structurally rearranged amorphous Si₃N₄ surface bearing NH₂ and NH groups, one impact of a neutral 25 eV Ar atom, incident along the normal, on a line that passes 1.32 Å from N 3.1 Å below the top and 1.86 Å from N 2.8 Å below the top, slab at 0 K, at the moment of the greatest force on the projectile / r²SCAN (remark: not checked against measurements; one trajectory, not a mean; a learned potential made the glass) / potential energy relative to the slab at rest and the projectile at infinity 13.89 eV